Simulation summary

Q: What does rev-vdW-DF2//r2SCAN+rVV10 give for the reaction O-H* + Hf(OtBu)4 → O-Hf(OtBu)3* + tBuOH (Hf(OtBu)4 = tetrakis(tert-butoxo)hafnium) at a full inhibitor layer of (dimethylamino)trimethylsilane (bound by SiMe3(NMe2) + H* → SiC3H9* + C2H7N; 2.5 per nm²) on a-HfO2 (6.7 OH/nm²) (1.19 nm² cell) (remark: not checked against measurements; a surface atom is drawn up, over an unknown barrier; an unconfirmed saddle; one patch of a glass that a learned potential made; the top may be a constrained point on the way into the layer)?
A: The transition-state energy (relative to the separated reactants) is 0.75 eV.